First-principles data

HSE06 predicts that Ag2AlInSeS3 (space group No. 1) has a mean separation ⟨d⟩ between aluminum and its 4 closest neighbors of 2.297 Å.
PBEsol gives BaAg2Al (space group No. 166) a D(E) averaged from about 0.2 eV below to about 0.2 eV above EF of 0.561 states/eV per atom, a Fermi-surface average of vF of 5.694 10⁵ m/s, a Voigt–Reuss–Hill shear modulus of 19.91 GPa, a Young's modulus E in the Hill approximation of 52.23 GPa, an elastic tensor component C11 of 97.43 GPa and an elastic tensor component C12 of 38.12 GPa.
SevenNet-0 (machine-learned potential) predicts that NbTaC (space group No. 11) has an enthalpy of formation of -0.59 eV atom⁻¹.
PET-MAD-S 1.6 (machine-learned potential) predicts that In2Ga3As4P (space group No. 119) has an enthalpy of formation of -0.40 eV atom⁻¹.
PBEsol gives GaAl4As3Sb2 (space group No. 160) an effective mass of electrons of 0.09 m₀.
MACE-MPA-0 (machine-learned potential) gives LaLuCu2O2Se2 (space group No. 99) (-1% biaxial strain in the (100) plane) a V/N of 17.2 Å^3/atom.
rSCAN predicts that delafossite PtCoO2 (at 15 GPa) has a D(E) averaged from about 0.2 eV below to about 0.2 eV above EF of 0.123 states/eV per atom.
PBEsol gives Zr2RuN3 (space group No. 164) (remark: without LO-TO splitting) a highest phonon wavenumber at q = 0 (without LO–TO splitting) of 589 cm^-1.
PBEsol predicts that LuFCl2 (space group No. 15) has an average of the 2 shortest interatomic distances from the Lu site of 2.119 Å.
HSE06 predicts that Zr4ZnC2Sb (space group No. 187) has a calculated Eg of 0.00 eV.
B3PW91 predicts that Li2CN2 (space group I4/mmm) has a calculated Eg of 5.51 eV.
PBE0 gives K2Cd2SnTe4 (space group No. 12) a calculated Eg of 2.13 eV.